ωB97M-V/SMD//B3LYP-D4 predicts that the aqueous cleavage of the Hf-O bond of Hf(OH)3-OTi(OH)3 (a cluster model of doped or mixed HfO2) by H3PO4 (3 further explicit waters, etchant at 1 mol/L, a path on which the metal first binds the new group) (remark: this method missed its lab check; includes the metal's uptake of water; the metal may hold too few waters; forms with a further bridge, which can be much lower, were left out) has an electronic energy change from the separated reactants to the first transition state (forming the Hf-O bond) of -149.5 kJ/mol, a relative electronic energy of TS2 (H transfer, separated reactants as zero) of -149.6 kJ/mol, an electronic energy change from separated reactants to the second intermediate, in which the metal has gained a ligand other than water and the bond is still intact of -194.8 kJ/mol and a ΔEel of the Hf–O bond-breaking transition state TS3 vs. separated reactants of -142.3 kJ/mol.
ωB97M-V/SMD//B3LYP-D4 predicts that the aqueous cleavage of the Si-N bond of Si(SiH3)3-NHSiH3 (a cluster model of silicon-rich nitride) by water (helped by H3PO4) (3 additional explicit water molecules, 1 M etchant, direct pathway without adduct formation) (remark: this method missed its lab check; the change with temperature is unreliable; ωB97M-V's Si-N barriers are far below those from measured etch rates) has a maximum Gibbs energy rise from the reactants or any minimum to a later transition state at 80 °C of 50.7 kJ/mol, a log10 of the Eyring rate constant per bond (s⁻¹) at 80 °C and 1 M etchant of 5.4, a maximum Gibbs energy rise from the reactants or any minimum to a later transition state at 160 °C of 66.9 kJ/mol and a log10 of the Eyring rate constant per bond (s⁻¹) at 160 °C and 1 M etchant of 4.9.